{"compound": "tetragonal ZrInN₂", "space_group": "P4/mmm, tetragonal", "method": "r2SCAN", "remark": "doubtful: it includes the strain energy of another functional's geometry", "ΔH_mix relative to ZrN (Fm-3m) and InN (Fm-3m) [meV/atom]": 180.6}